Computed values

Al2CoLa (Cmmm) (+3% biaxial strain in the (001) plane) was studied in LDA, where its average DOS within approximately ±0.2 eV of the Fermi level equals 0.902 states/eV per atom.

Within PBE+D3(BJ)+SOC, LiSbS2 (Pmmm) is found to have an average DOS within approximately ±0.2 eV of the Fermi level of 0.376 states/eV per atom and a Fermi velocity averaged over the Fermi surface of 5.081 10⁵ m/s.